Q: What does transition-state theory on r²SCAN+rVV10 (no better than guessing on published processes) give for the initial uptake of tetrakis(dimethylamido)hafnium after the inhibitor trimethoxy(propyl)silane (100 Pa; a full layer wherever it stays) on uncovered W(110) compared with hydroxyl-covered monoclinic ZrO₂(1̄11), bridging OH density 4.5 nm⁻² (precursor at 10 Pa) (remark: this method missed its lab check on sticking probabilities; first steps on ideal surfaces, not a film's selectivity; this approach missed its lab check on selectivity; uptake on ZrO2 may be too low)?
A: The log10 of the uptake rate on W(110) over that on ZrO2 (150 °C) is 33.2.